Calculated properties

Calculations on an O atom (of a hydroxyl; neighbours Zn at 2.12 Å (which has 4 O), Zn at 2.13 Å (4 O), In at 2.21 Å (6 O); H at 0.996 Å; 1.0 Å from the defect) at interstitial H (charge +1; as a hydroxyl; nearest metals Zn at 2.5 Å, In at 2.6 Å, Zn at 2.6 Å, In at 2.8 Å and In at 3.0 Å) in InGaZnO4 (amorphous, low density, 4.75 g/cm³) with LAK ΔSCF on r2SCAN geometries (remark: a learned potential made the glass; without the cell's charged background, about 0.2 eV higher per unit of positive charge) yield an O 1s chemical shift in binding energy, referenced to the average of all O sites in the defect-free film of 2.06 eV.
With transition-state theory on r2SCAN+rVV10, we obtain for the reaction Ru(PhEt)(Et-chd) → Ru(PhEt)* + Et-chd* (Ru(PhEt)(Et-chd) = (1-ethyl-1,4-cyclohexadiene)(ethylbenzene)ruthenium) at a full inhibitor layer of ethanol (bound by EtOH → C2H5O* + ½ H2; 5.7 per nm²), less one molecule per cell, on bare Ru(0001) (1.57 nm² cell, gas at 10 Pa) (remark: not checked against measurements; a by-product's leaving isn't counted; from a constrained structure, not a true saddle; the inhibitors move aside, over an unknown barrier; the product can fall back, so it assumes a further step that takes 1 s; the top may be a constrained point on the way into the layer; with estimated vibrations) a log10(net TOF / s⁻¹) at 150 °C, without competing reactions of -21.8, a log10(net TOF / s⁻¹) at 250 °C, without competing reactions of -20.5 and a log10(net TOF / s⁻¹) at 350 °C, without competing reactions of -19.5.
With transition-state theory on HSE06-D3(BJ)//r2SCAN+rVV10, we obtain for the reaction O-H* + HfCp2Cl2 → O-Hf(C5H5)2Cl* + HCl (HfCp2Cl2 = dichlorobis(cyclopentadienyl)hafnium) on amorphous SiO2 with a methylated surface, used as a model of SiOCH, having 2.8 Si-CH3 and 1.4 OH per square nanometer (surface cell area 1.45 nm², p = 10 Pa) (remark: r2SCAN+rVV10 missed its lab check on sticking probabilities; one patch of a glass that a learned potential made; the slab may have a lower form) a log10(net TOF / s⁻¹) at 150 °C, without competing reactions of 1.5, a log10(net TOF / s⁻¹) at 250 °C, without competing reactions of 0.7, a log10(net TOF / s⁻¹) at 350 °C, without competing reactions of 0.1 and a log10(net TOF / s⁻¹) at 450 °C, without competing reactions of -0.2.
Calculations on OH-terminated a-HfO2 (6.7 OH/nm² before exposure) after taking up 3.3 HCl/nm² (simulation cell with a 1.20 nm² cross-section parallel to the surface) with HSE06//r2SCAN+rVV10 (remark: a rebuilt layer, which a real surface needn't reach; one patch of a glass that a learned potential made) yield a vacuum-level shift ΔE_vac from the unmodified surface, with the slab-interior potential as reference of 0.86 eV.